When Ga on As's site next to interstitial Li in zinc-blende GaAs in F-43m (charge -1, atom: As with 4 Ga at 2.45 to 2.54 Å and 1 Li at 2.56 Å, 2.6 Å from the defect) is calculated with r2SCAN ΔSCF (remark: such values missed their lab check; one k-point can split like atoms by about 0.3 eV), the core-level As 3d binding-energy shift (relative to the perfect crystal) is -0.24 eV, the initial-state part of the As 3d shift (relative to the perfect crystal) is -0.20 eV and the final-state (screening) part of the As 3d shift (relative to the perfect crystal) is -0.04 eV.